compound	symmetry	case	method	E_vac − E_CBM [eV]
TlPbI3(110) surface	Cmcm, No. 63	8.7 Å thick film	HSE03	3.30